Simulation summary

With r2SCAN+rVV10, we obtain for the etch step (*O)SnF3 + H2O(g) → *OH + SnF3(OH)(g) (H2O breaking the last Sn-O back bond; once the site has reacted with 2 HF; Sn in place of the reacting Si atom; the site also has a dative bond to *OH) on (101) surface of α-cristobalite SiO<sub>2</sub> with a single-silanol density of 4.9 nm⁻² (simulation box with 1.63 nm² in-plane area) (remark: not checked against measurements) a ΔE<sub>ads</sub> prior to reaction (< 0 when bound) of -1.05 eV and a ΔE<sub>rxn</sub> (separated reactants → separated products, best site found) of 1.24 eV.